{"compound": "SbAsSe3", "space_group": "P2_1/c, #14", "method": "HSE06", "calculated smallest direct gap [eV]": 1.91}
{"compound": "Rb4As2S5", "space_group": "Cm", "method": "r²SCANh", "calculated smallest direct gap [eV]": 3.14, "calculated band gap in the presence of spin-orbit coupling [eV]": 2.99, "ρ [g cm⁻³]": 2.91, "energy relative to the most stable decomposition products [meV/atom]": 27}